{"compound": "clean Mo(110)", "system": "surface Mo atom (bonded to 10 Mo, and to Ga and Cl of the adsorbate; 0.1 Å above the adsorbate-free surface's top heavy atom) beside reacted GaCl3 (split into Ga (on Mo) and 3 × Cl (on Mo)), surface coverage 0.89 nm⁻²", "method": "PBEsol ΔSCF on r2SCAN+rVV10 geometries", "remark": "its lab check passed, but had no case like this; other products may be lower", "Mo 3d5/2 core-level binding energy (CLBE, Fermi-level reference, aligned to one measured peak) [eV]": 227.72, "Mo 3d5/2 core-level shift with respect to the substrate line [eV]": -0.18}
{"compound": "gaseous (hexafluoroacetylacetonato)(vinyltrimethylsilane)copper (Cu(hfac)(vtms))", "system": "Cu atom (bonded to 2 O and 2 C), isolated gas-phase molecule", "method": "r2SCAN ΔSCF on r2SCAN+rVV10 geometries", "remark": "its lab check passed, but lacked some of these elements; its calibration, in a metal, may not carry over; less sure for a transition metal in a compound", "Cu 2p3/2 photoelectron peak position on a vacuum-referenced binding-energy scale calibrated with one experimental line [eV]": 939.68}
{"compound": "wurtzite zinc(II) oxide", "space_group": "P63mc", "system": "fluorine-nitrogen pair (FO–NO), charge 0, Cs symmetry, local vibrational mode: the highest of 4, mainly a stretch of Zn-N", "method": "HSE06 at r2SCAN's lattice", "remark": "its lab check passed, but had no case like this", "harmonic vibrational frequency (72-site supercell, single k-point) [cm^-1]": 702}
{"compound": "monoclinic HfO2", "space_group": "P21/c", "system": "Be on Hf's site, net spin 0 μB at charge 0 and 1 μB at charge -1, in a metastable form at charge 0", "method": "DD-r2SCAN", "remark": "it has rearranged away from the named sites; the same atoms are lower as another defect; a lower electronic state was found; one charge is never the lowest (negative U); from an extrapolated curve; such values missed their lab check", "ΔE_rel at q = -1, initial geometry q = 0 [eV]": 4.51, "HR factor, q = -1, starting at the q = 0 geometry": 140}
{"compound": "amorphous SiO2 with 4.1 OH/nm²", "system": "MoO2Cl2 adsorbed on a full inhibitor layer of (dimethylamino)trimethylsilane (bound by SiMe3(NMe2) + H* → SiC3H9* + C2H7N; 2.8 per nm²), 1.45 nm² of surface per supercell", "method": "HSE06-D3(BJ)//r2SCAN+rVV10", "remark": "not checked against measurements; one patch of a glass that a learned potential made; the slab has a lower form", "molecular adsorption energy (negative if bound) [eV]": -0.59}
{"compound": "the gas-phase dissociative ionization e⁻ + TaCl → Ta⁺ + Cl + 2 e⁻", "method": "ωB97M-V//ωB97X-D3(BJ)", "remark": "not checked against measurements; includes a large, rough spin-orbit shift; a ground state's spin is unsure; an atom's spin-orbit lowering may be too small", "thermochemical threshold E_th(0 K) [eV]": 11.99}
{"compound": "amorphous InGaZnO4 generated with a cooling rate of 3 K/ps", "system": "Zn atom (bonded to 4 O; 3.00 Å from the defect) at an O vacancy holding one H (charge -1; as H on metal; the missing O was bonded to 2 Ga and 1 Zn; nearest metals Ga at 1.6 Å, Zn at 1.7 Å, Ga at 2.1 Å, Ga at 3.1 Å and Zn at 3.5 Å)", "method": "HSE06 on r2SCAN geometries", "remark": "such values missed their lab check; a learned potential made the glass; it may ionize in a larger cell; metals trap two of the electrons, and in HSE06 such forms are almost never as stable as charge +1", "C_Q(⁶⁷Zn) [MHz]": -8.6}
{"compound": "osmium", "space_group": "P63/mmc", "system": "freestanding NW (wire axis ∥ [0001], D = 0.64 nm), 10 atoms/cell, 300 K, I ∥ wire axis", "method": "PBEsol + non-self-consistent spin-orbit coupling on rescaled r2SCAN geometries", "remark": "not checked against measurements; functionals differ widely on its moments; run without spin, though it may be magnetic", "ballistic conductance G_b with E_F shifted by -0.2 eV [G₀]": 4.75, "ballistic conductance G_b with E_F shifted by -0.1 eV [G₀]": 5.74, "ballistic conductance G_b with E_F shifted by +0.1 eV [G₀]": 4.88, "ballistic conductance G_b with E_F shifted by +0.2 eV [G₀]": 4.83}
{"compound": "Ta-site vacancy in a-Ir45Ta55", "system": "arithmetic mean over sites", "method": "r²SCAN", "remark": "not checked against measurements; a learned potential made the glass; only 2 sites gave a value; sites were chosen for an easy hop of the host's atom", "vacancy migration barrier via a neighboring Ta atom [eV]": 0.55}
{"compound": "amorphous Al2O3 on ZnO(11-20)", "system": "O atom (bonded to 3 Al at 1.79 to 1.80 Å; 5.2 Å into the amorphous Al2O3 from the interface) in a stack", "method": "HSE06 ΔSCF", "remark": "atoms' shifts narrowly missed their lab check; one small model of the interface; includes this model's interface dipole", "ΔE_B(O 1s) referenced to the average line position inside the ZnO [eV]": 1.04}
{"compound": "beta-MgPd3", "space_group": "Pm-3m", "system": "r2SCAN structure", "method": "LAK", "G/A (ballistic) across (001) [×10¹⁵ S/m²]": 0.833, "G/A (ballistic) across (110) [×10¹⁵ S/m²]": 0.884, "G/A (ballistic) across (111) [×10¹⁵ S/m²]": 0.886}
{"compound": "interstitial hydrogen in amorphous indium gallium oxide (In:Ga = 1:1)", "system": "averaged across sites", "method": "HSE", "remark": "a learned potential made the glass; not checked against measurements; the RPA puts such levels lower in energy", "(+1/-1) CTL below the CBM (hydridic H only at charge -1) [eV]": -0.96}
{"compound": "Si dangling bond back-bonded to three C atoms near the interface of SiO2 on the polar (0001) and (000-1) faces of 4H-SiC", "system": "0.8 Å into the 4H-SiC from interface 1, the Si face, (0001), of 4H-SiC against SiO2, total charge 0, reaction: Si-H + NH3 → Si-NH2 + H2", "method": "HSE", "remark": "one path at one site in one model; the bonds that change differ from those named; not checked against measurements", "energy difference between final and initial states, E_f − E_i [eV]": 0.18}
{"compound": "polar orthorhombic (Pca21) HfO2 with Nd on 6.25% of the cation sites and compensating vacancies on 1.56% of the O sites", "system": "(111) thin film under 0% biaxial strain, one quasirandom Hf30Nd2O63 supercell", "method": "r2SCAN+rVV10", "remark": "not checked against measurements; 4f levels left out", "calculated energy band gap (counting any defect levels) [eV]": 3.86}
{"compound": "initially bare AlN(10-10), after adsorbing 19.4 H per nm²", "system": "0.93 nm² cell", "method": "RPBE//r2SCAN+rVV10", "remark": "a rebuilt layer, which a real surface needn't reach", "vacuum level shift relative to the unmodified surface, referenced to the electrostatic potential deep in the slab [eV]": 1.26}
{"compound": "two-atom system of uncharged Ne and Cs in free space", "system": "lowest state found, head-on (180° c.m. scattering), c.m. energies", "method": "scalar-relativistic CCSD(T)", "remark": "not checked against measurements; the basis may hold a barely bound electron too tightly", "closest-approach distance at 3000 eV [Å]": 0.3393}
{"compound": "Si(111):Cl with one Cl on every top-layer Si atom, plus 1.7 adsorbed Cl per nm²", "system": "periodic surface cell, 1.15 nm² in area", "method": "r2SCAN+rVV10", "remark": "a rebuilt layer, which a real surface needn't reach", "total number of ruptured back bonds in the cell": 1}
{"compound": "Σ7 (321)[-111] symmetric tilt grain boundary in fcc Ag", "method": "PBEsol + Landauer transport", "remark": "the same calculation in r2SCAN missed its lab check", "area-specific resistance [fΩ m²]": 0.186, "mean probability of electron backscattering at the interface [%]": 14.1, "Landauer G/A [×10¹⁵ S/m²]": 0.7568}
{"compound": "In5Bi3", "space_group": "I4/mcm", "system": "cell and coordinates from the r²SCAN meta-GGA", "method": "r2SCAN+SOC + Boltzmann transport with a constant mean free path", "remark": "the same calculation in r2SCAN missed its lab check; without dispersion, so weakly bound layers or chains may lie too far apart; a component's sign depends on the scattering that is assumed; may not be converged", "weak-field ordinary Hall coefficient at 295 K with the magnetic field along the a axis [×10⁻¹⁰ m³/C]": -17.0, "ordinary Hall resistivity per unit field ρ_H/B at 295 K for weak B along c (negative for electron-like conduction) [×10⁻¹⁰ m³/C]": 1.50, "ordinary Hall coefficient R_0 in the weak-field limit at 295 K, averaged over directions (negative for electron-like carriers) [×10⁻¹⁰ m³/C]": -10.8}
{"compound": "third transition state in the aqueous cleavage of the Si-O bond of Si(OSiH3)3-OH (a cluster model of SiO2) by HF2⁻ with NH4⁺", "system": "3 further explicit waters, etchant at 1 mol/L, its parts already together, associative path; at this point: Si-O breaks", "method": "ωB97M-V/SMD//B3LYP-D4", "Si-O Wiberg bond order (bond to the leaving group)": 0.20, "intrinsic atomic orbital (IAO) charge on the Si center [e]": 1.95, "leaving-oxygen IAO charge [e]": -0.75}
{"compound": "reaction RuO(Cp)* → RuO* + (Cp)* on Ru(0001)", "method": "harmonic transition-state theory on optB88-vdW//rev-vdW-DF2", "remark": "the same calculation in rev-vdW-DF2 missed its lab check on barriers; only an estimate, as no saddle converged", "lg(k_fwd/s⁻¹) at 200 °C": 4.8, "lg(k_fwd/s⁻¹) at 300 °C": 6.1, "lg(k_fwd/s⁻¹) at 400 °C": 7.1, "log10 k_b (s⁻¹ per site, unit coverages) at 300 °C": 4.4}
{"compound": "adlayer of TiCp on Al-terminated Al3Ti(110)", "system": "slab area 1.4 × 10⁻¹⁴ cm² per cell", "method": "r2SCAN+rVV10//rev-vdW-DF2", "remark": "not checked against measurements; the program warned about an electronic state", "average formation energy per adsorbed species at 4.3 per square nanometre, referred to solid titanium and the gases CH4 and H2 [eV]": 4.81}
{"compound": "interstitial H in amorphous In-Ga-Zn-O with an In:Ga:Zn atomic ratio of 1:4:1", "system": "averaged over samples", "method": "HSE06 + transition-state theory with r2SCAN prefactors", "remark": "a learned potential made the glass; the activation energy is too high, to judge by measurements", "activation energy for defect diffusion (charge +1, 100–400 °C) [eV]": 1.39}
{"compound": "O at the asymmetric 52.2° grain boundary (3 -4 0)/(2 -11 10) (Σ75) in fcc Ir", "system": "lowest arrangement found, 5.41 solute atoms per nm²", "method": "GGA-PBEsol", "remark": "not checked against measurements; the solute changed the boundary's structure; a lower structure may exist", "E_seg relative to the most stable site in bulk Ir, averaged per solute atom (negative if bound) [eV]": -2.59}
{"compound": "gas-phase dissociative ionization e⁻ + SiH(NMe2)3 → SiH(NMe2)2 + NMe2⁺ + 2 e⁻", "method": "r2SCAN-D4//ωB97X-D3(BJ)", "remark": "not checked against measurements; a ground state's spin is unsure; the ion is taken intact, though it has a lower isomer", "thermochemical threshold E_th(0 K) [eV]": 12.35}
{"compound": "amorphous Si3N4 with areal densities of 4.3 × 10¹⁴ NH2/cm² and 4.3 × 10¹⁴ NH/cm²", "system": "surface N atom (bonded to H and 2 Si; donating an H bond to N; 2.2 Å below the surface's top heavy atom; one of 5 alike)", "method": "PBEsol ΔSCF on r2SCAN+rVV10 geometries", "remark": "its lab check passed, but had no case like this; one small patch, and a learned potential made the glass; the surface is metastable, as it has a lower form", "N 1s photoelectron peak position on a vacuum-referenced binding-energy scale calibrated with one experimental line [eV]": 401.47, "N 1s core-level shift with respect to the substrate line [eV]": 0.30}
{"compound": "anatase-type TiO2 with Ti-site co-doping by 1 Ca and 2 Ta per 16 formula units", "system": "most stable configuration found, fully relaxed cell", "method": "r2SCAN+rVV10", "remark": "this method missed its lab check; the rutile cell can't hold a distortion that may lower it; these methods wrongly put other TiO2 phases below rutile", "total energy referenced to the rutile polymorph [meV per formula unit]": 17.6}
{"compound": "tungsten disilicide", "space_group": "I4/mmm", "system": "C11b lattice, tensile axis [001], 4 GPa isotropic pressure maintained, all other σ_ij relaxed, σ and ε taken from the pressurized state", "method": "r²SCAN", "ΔH at tensile strain ε = 1% [meV atom⁻¹]": 2.3, "ΔH at tensile strain ε = 2.5% [meV atom⁻¹]": 13.8, "ΔH at tensile strain ε = 5% [meV atom⁻¹]": 51.1, "ΔH at tensile strain ε = 7.5% [meV atom⁻¹]": 106.0}
{"compound": "vacancy-compensated Hf-doped AlN in the layered hexagonal phase, kept flat, with 18.8% Hf and 6.25% vacancies per cation site", "system": "fully relaxed Al36Hf9N48 supercell, one special quasi-random structure", "method": "GGA-PBEsol", "remark": "not checked against measurements", "relative energy with respect to the wurtzite phase [meV per formula unit]": 59.2}
{"compound": "amorphous mixed oxide of indium, gallium and zinc in the atomic proportions 4:2:3", "system": "O atom (bonded to 2 In and 2 Ga; to 2 In and 1 Ga without the defect; 3.70 Å from the defect) at an O vacancy (charge +2; the missing O was bonded to 1 In, 1 Ga and 1 Zn; nearest metals Zn at 2.0 Å, Ga at 2.5 Å, In at 2.5 Å, Zn at 3.2 Å and Ga at 3.6 Å)", "method": "HSE06 on r2SCAN geometries", "remark": "such values missed their lab check; a learned potential made the glass", "NQCC C_Q for ¹⁷O [MHz]": 2.46}
{"compound": "Cd single atom on suspended monolayer h-BN with a single V_N defect", "method": "HSE06+rVV10 on r2SCAN+rVV10 geometries", "remark": "not checked against measurements", "through-layer migration barrier for an atom landing on the upper face, relative to its landing site [eV]": 4.92, "through-layer migration barrier for an atom landing on the lower face, relative to its landing site [eV]": 4.92}
{"compound": "amorphous mixed oxide of indium, gallium and zinc in the atomic proportions 3:2:1", "system": "Ga atom (bonded to 4 O at 1.80 to 1.88 Å), quenched structure 2, no defects", "method": "r²SCAN", "remark": "such values missed their lab check; a learned potential made the glass", "NQCC C_Q for Ga-71 [MHz]": 18.8, "η (EFG)": 0.38}